{"formula": "IrHf", "sg": "P4/mmm", "xc": "BLYP", "theoretical E_gap [eV]": 0.00}
{"formula": "Na3BrI2", "sg": "Cm", "xc": "DFT-HSE06", "theoretical E_gap [eV]": 4.69}
{"formula": "Rh8MoTa", "sg": "Cmmm", "case": "ε_biax = -1% in the (001) plane", "xc": "DFT-HSE06", "theoretical E_gap [eV]": 0.00}
{"formula": "Cs2Cd2AsBi", "sg": "P4mm", "xc": "HSE12", "remark": "doubtful", "theoretical E_gap [eV]": 0.52}